A Hf atom (in Cl3Hf; bonded to 3 Cl, and to 2 O of the surface) of the adsorbed product of the step HfCl4 → HfCl3* + Cl* on bare monoclinic ZrO2(-111) (coverage 0.75 per nm²) was studied in r²SCAN+rVV10 (remark: the product may have lower forms), where its shortest Hf–Cl bond length equals 2.32 angstrom, its d_max(Hf–Cl) equals 2.52 angstrom, its minimum Hf–O bond distance to the substrate equals 1.97 angstrom, its length of the longest bond from hafnium to surface oxygen equals 2.01 angstrom and its height above the topmost non-hydrogen atom of the adsorbate-free surface equals 1.2 angstrom.

Within r²SCAN+rVV10, a Hf atom (bonded to 4 Cl, and to 2 O of the surface) of intact adsorbed HfCl4 on am-HfO2 with a surface OH concentration of 6.7 per nm² (adsorption density 0.84 nm⁻²) (remark: one small patch, and a learned potential made the glass) is found to have a shortest Hf–Cl bond length of 2.37 angstrom, a d_max(Hf–Cl) of 2.51 angstrom, a minimum Hf–O bond distance to the substrate of 2.13 angstrom, a length of the longest bond from hafnium to surface oxygen of 2.15 angstrom and a height above the topmost non-hydrogen atom of the adsorbate-free surface of 0.4 angstrom.

A Hf atom (in Cl3Hf; bonded to 3 Cl, and to 2 Ru and Al of the surface) of reacted HfCl4 (split into Cl3Hf (on Al and Ru) and Cl (on Al and Ru)) on pristine RuAl(110) (adsorption density 1.00 nm⁻²) was studied in r²SCAN+rVV10 (remark: other products may be lower), where its shortest Hf–Cl bond length equals 2.33 angstrom, its d_max(Hf–Cl) equals 2.42 angstrom, its minimum Hf–Ru bond distance to the substrate equals 2.51 angstrom, its length of the longest bond from hafnium to surface ruthenium equals 3.11 angstrom, its hafnium–aluminum bond distance to the surface equals 3.07 angstrom and its height above the topmost non-hydrogen atom of the adsorbate-free surface equals 2.3 angstrom.

A Hf atom (in Cl3Hf; bonded to 3 Cl, and to 3 N of the surface) of the adsorbed product of the step N-H* + HfCl4 → N-HfCl3* + HCl on NH/TiN(111) (1 ML, bulk-continuation N sites) (adsorption density 1.08 nm⁻²) was studied in r²SCAN+rVV10 (remark: an idealized termination; the product may have lower forms), where its shortest Hf–Cl bond length equals 2.41 angstrom, its d_max(Hf–Cl) equals 2.47 angstrom, its minimum Hf–N bond distance to the substrate equals 2.11 angstrom, its length of the longest bond from hafnium to surface nitrogen equals 2.29 angstrom and its height above the topmost non-hydrogen atom of the adsorbate-free surface equals 1.5 angstrom.

A Hf atom (in Cl3Hf; bonded to 3 Cl, and to O of the surface) of the adsorbed product of the step O-H* + HfCl4 → O-HfCl3* + HCl on dried a-SiO2 with strained, exposed Si atoms and 1.4 free OH groups per nm² (adsorption density 0.69 nm⁻²) was studied in r²SCAN+rVV10 (remark: one small patch, and a learned potential made the glass; the surface is metastable, as it has a lower form; the product may have lower forms), where its shortest Hf–Cl bond length equals 2.31 angstrom, its d_max(Hf–Cl) equals 2.32 angstrom, its hafnium–oxygen bond distance to the surface equals 1.90 angstrom and its height above the topmost non-hydrogen atom of the adsorbate-free surface equals 0.4 angstrom.

Within r²SCAN+rVV10, a Hf atom (in Cl3Hf; bonded to 3 Cl, and to 3 O of the surface) of the adsorbed product of the step O-H* + HfCl4 → O-HfCl3* + HCl on am-Al2O3 with a surface OH concentration of 7.2 per nm² (adsorption density 0.90 nm⁻²) (remark: one small patch, and a learned potential made the glass; the surface is metastable, as it has a lower form; the product may have lower forms) is found to have a shortest Hf–Cl bond length of 2.36 angstrom, a d_max(Hf–Cl) of 2.63 angstrom, a minimum Hf–O bond distance to the substrate of 2.03 angstrom, a length of the longest bond from hafnium to surface oxygen of 2.21 angstrom and a height above the topmost non-hydrogen atom of the adsorbate-free surface of -0.1 angstrom.

A Hf atom (in Cl3Hf; bonded to 3 Cl, and to 4 Mo of the surface) of the adsorbed product of the step HfCl4 → HfCl3* + Cl* on bare Mo(110) (coverage 0.89 per nm²) was studied in r²SCAN+rVV10 (remark: the product may have lower forms), where its shortest Hf–Cl bond length equals 2.34 angstrom, its d_max(Hf–Cl) equals 2.43 angstrom, its minimum Hf–Mo bond distance to the substrate equals 2.75 angstrom, its length of the longest bond from hafnium to surface molybdenum equals 3.28 angstrom and its height above the topmost non-hydrogen atom of the adsorbate-free surface equals 2.4 angstrom.

A Hf atom (in Cl3Hf; bonded to 3 Cl, and to 2 O of the surface) of the adsorbed product of the step O-H* + HfCl4 → O-HfCl3* + HCl on OH- and H-passivated Si(100)-2×1 (one of each per dimer, OH lining one side of the row and H the other) (adsorption density 0.85 nm⁻²) was studied in r²SCAN+rVV10 (remark: the product may have lower forms), where its shortest Hf–Cl bond length equals 2.33 angstrom, its d_max(Hf–Cl) equals 2.36 angstrom, its minimum Hf–O bond distance to the substrate equals 1.92 angstrom, its length of the longest bond from hafnium to surface oxygen equals 2.44 angstrom and its height above the topmost non-hydrogen atom of the adsorbate-free surface equals 1.5 angstrom.

Within r²SCAN+rVV10, a Hf atom (in Cl3Hf; bonded to 3 Cl, and to 3 O of the surface) of the adsorbed product of the step HfCl4 → HfCl3* + Cl* on clean anatase TiO2(101) (adsorption density 0.86 nm⁻²) (remark: the product may have lower forms) is found to have a shortest Hf–Cl bond length of 2.34 angstrom, a d_max(Hf–Cl) of 2.61 angstrom, a minimum Hf–O bond distance to the substrate of 2.02 angstrom, a length of the longest bond from hafnium to surface oxygen of 2.27 angstrom and a height above the topmost non-hydrogen atom of the adsorbate-free surface of 1.1 angstrom.

Within r²SCAN+rVV10, a Hf atom (bonded to 4 Cl, and to 2 Si and 2 Ti of the surface) of intact adsorbed HfCl4 on bare C54-TiSi2(001) (coverage 0.64 per nm²) (remark: the thin slab distorts; the surface is metastable, as it has a lower form; partly dissociated, with a bond stretched by over 18%) is found to have a shortest Hf–Cl bond length of 2.38 angstrom, a d_max(Hf–Cl) of 2.74 angstrom, a minimum Hf–Si bond distance to the substrate of 2.61 angstrom, a length of the longest bond from hafnium to surface silicon of 2.63 angstrom, a hafnium–titanium bond distance to the surface of 3.19 angstrom and a height above the topmost non-hydrogen atom of the adsorbate-free surface of 2.2 angstrom.

A Hf atom (in Cl3Hf; bonded to 3 Cl, and to 3 O of the surface) of the adsorbed product of the step HfCl4 → HfCl3* + Cl* on clean rutile SnO2(110) surface (adsorption density 0.78 nm⁻²) was studied in r²SCAN+rVV10 (remark: the product may have lower forms), where its shortest Hf–Cl bond length equals 2.30 angstrom, its d_max(Hf–Cl) equals 2.54 angstrom, its minimum Hf–O bond distance to the substrate equals 2.03 angstrom, its length of the longest bond from hafnium to surface oxygen equals 2.41 angstrom and its height above the topmost non-hydrogen atom of the adsorbate-free surface equals 1.0 angstrom.